formula  symmetry  functional  result
MnGa2S4  I-4  r2SCAN meta-GGA  Λ at κ_cum/κ_L = 0.5 (r2SCAN phonon BTE, 300 K) 122.9 nm; r2SCAN BTE 4ph share of heat-carrying phonon scattering at T = 300 K 9.0 %
FeCaBaN2  C2/m  r2SCAN meta-GGA  Λ at κ_cum/κ_L = 0.5 (r2SCAN phonon BTE, 300 K) 61.2 nm; r2SCAN BTE 4ph share of heat-carrying phonon scattering at T = 300 K 4.0 %
nickel tungsten oxide  P2/c  r2SCAN meta-GGA  Λ at κ_cum/κ_L = 0.5 (r2SCAN phonon BTE, 300 K) 41.0 nm; r2SCAN BTE 4ph share of heat-carrying phonon scattering at T = 300 K 3.9 %
chromium orthoniobate  C2/m  r2SCAN meta-GGA  Λ at κ_cum/κ_L = 0.5 (r2SCAN phonon BTE, 300 K) 87.6 nm; r2SCAN BTE 4ph share of heat-carrying phonon scattering at T = 300 K 3.5 %
In2BiAs  I-42d  r2SCAN+rVV10  Λ at κ_cum/κ_L = 0.5 (r2SCAN phonon BTE, 300 K) 197.5 nm; r2SCAN BTE 4ph share of heat-carrying phonon scattering at T = 300 K 23.6 %
trirutile cobalt(II) tantalate  -  r2SCAN meta-GGA  Λ at κ_cum/κ_L = 0.5 (r2SCAN phonon BTE, 300 K) 16.1 nm; r2SCAN BTE 4ph share of heat-carrying phonon scattering at T = 300 K 13.0 %
EuLi2GeSe4  I-42m  r2SCAN meta-GGA  Λ at κ_cum/κ_L = 0.5 (r2SCAN phonon BTE, 300 K) 15.0 nm; r2SCAN BTE 4ph share of heat-carrying phonon scattering at T = 300 K 10.4 %
Bi2Se2S  Pnma  r2SCAN+rVV10  Λ at κ_cum/κ_L = 0.5 (r2SCAN phonon BTE, 300 K) 13.3 nm; direction-averaged phonon thermal conductivity of the isotopically pure crystal at 300 K from the Boltzmann transport equation with r2SCAN 0.99 W/(m K); r2SCAN BTE 4ph share of heat-carrying phonon scattering at T = 300 K 8.6 %; max. principal κ_L (300 K, BTE, r2SCAN) 1.61 W/(m K)